DFT results

Crystal; System; Theory; Remark; Result
InGaZnO4 in non-crystalline form; one H2 molecule, at the diffusion bottleneck of one supercell, ring containing 2 Ga, 1 In, 2 Zn and 5 O, centred 1.55 Å from the nearest atom of the undistorted network, closest approach H···O 1.86 Å; r2SCAN+rVV10; "not checked against measurements; a learned potential made the glass; bonds of the glass change; for the intact gas, which may also react with the glass; the energy may include a settling of the glass"; percolation barrier for diffusion through the glass, measured from the deepest site 1.43 eV
TiF4 on the 0.25 ML fcc-O (2×2) precovered Ir(111) surface; not dissociated, surface concentration 0.98E14 cm-2; rev-vdW-DF2; "partly dissociated, with a bond stretched by over 18%; a bond of the surface opens"; shortest Ti(adsorbate)-O(surface) bond length 1.78 Å
HfO2 with the monoclinic P21/c structure, Mg acceptors on 3.12% of the cation sublattice, O-site vacancies (1.56%) providing charge compensation; -1% biaxial strain relative to the polar phase's (001) plane, lowest-energy orientation for this phase, one Hf31MgO63 SQS cell; DFT (PBEsol); not checked against measurements; computed E_g (counting any defect levels) 4.02 eV
Mo adatom on freestanding pristine h-BN monolayer, biaxially stretched by 4%; where the atom settles on the sheet; r2SCAN+rVV10; -; "Mo Bader charge 0.07 e; Hirshfeld-partitioned spin magnetization on Mo 5.66 μB; total magnetic moment 6 μB; nearest-neighbor Mo–N distance 2.89 Å; nearest-neighbor Mo–B distance 3.19 Å"
C2H6 adsorbed on Rh(111); -; detailed balance with unit sticking on r2SCAN+rVV10//rev-vdW-DF2; "the same calculation in rev-vdW-DF2 missed its lab check on binding energies; the slab's lower magnetic state isn't used"; "base-10 logarithm of the desorption rate constant in s⁻¹ at 200 °C 10.1; base-10 logarithm of the desorption rate constant in s⁻¹ at 300 °C 10.7; base-10 logarithm of the desorption rate constant in s⁻¹ at 400 °C 11.1"
ZnMe2 adsorbed on bare cubic TaN(100), distorted; not dissociated, surface concentration 0.65E14 cm-2; r2SCAN+rVV10; "this method missed its lab check; the thin slab distorts; the surface is metastable, as it has a lower form"; electronic adsorption energy ΔE_ads, exothermic negative -1.26 eV
substitutional S atom in the top layer of Mo(100); -; r2SCAN+rVV10 on rescaled rev-vdW-DF2 geometries; "the same calculation in rev-vdW-DF2 missed its lab check on pure metals; run without spin, though it may be magnetic; metastable, as the impurity lies lower away from the site"; "energy to replace one molybdenum atom with sulfur, using gaseous H2S minus H2 as the source and solid molybdenum as the sink -2.18 eV; impurity segregation energy, E(this site) − E(same site type 4.6 Å deep) -4.09 eV"
the aqueous conversion of [Zn(C3H4N2)(OH)(H2O)3]⁺ (trigonal bipyramidal, singlet, ligand bound by 1 ring N, protonated at ring N) to [Zn(C3H4N2)(OH)(H2O)2]⁺ (tetrahedral, singlet, ligand bound by 1 ring N, protonated at ring N); "balanced by liquid water; ligand, in any protonation state: pyrazole"; LC-ωPBE-D3(BJ)/SMD//B3LYP-D4 with no outer waters; not checked against measurements; standard Gibbs free energy change at 25 °C -6.4 kJ/mol